Simulation summary

r2SCAN meta-GGA run on FeAgO4 (I-4), +1.6% biaxial strain in the (100) plane finished: density of states within about 0.2 eV of the Fermi energy = 0.366 states/eV per atom, maximum local spin moment = 1.101 μ_B
PET-OMat-S (machine-learned potential) run on HfNb2Sn (P2_1/m) (remark: without LO-TO splitting) finished: highest phonon wavenumber at q = 0 (without LO–TO splitting) = 226 1/cm
r2SCAN+D3(BJ) run on Bi8SeS5 (C2/m) finished: a-axis length = 26.75 Å, lattice parameter b = 4.184 Å, lattice constant c = 7.234 Å, D_calc = 7.871 g/cm3, average nearest-neighbor distance = 2.868 Å, β (conventional cell) = 95.07 degrees
SevenNet-l3i5 (machine-learned potential) run on InB4N5 (I-4) finished: second-order elastic constant C44 = 170.3 GPa, Poisson's ratio (Voigt–Reuss–Hill average) = 0.263, vL (polycrystal) = 9.389 km s⁻¹, polycrystalline transverse sound velocity = 5.326 km s⁻¹, elastic-constant Debye temperature TD = 902.6 K